HSE06 on r²SCAN geometries run on amorphous oxide of Ga and Zn in the atomic ratio 1:5, O atom (bonded to 1 Ga and 2 Zn; 2.99 Å from the defect) at interstitial H (charge -1; as H on metal; nearest metals Zn at 1.7 Å, Zn at 1.8 Å, Zn at 2.9 Å, Zn at 3.0 Å and Ga at 3.1 Å) (remark: such values missed their lab check; a learned potential made the glass; usually not the lowest form at this charge) finished: ¹⁷O quadrupole coupling C_Q (eQV_zz/h) = 4.80 MHz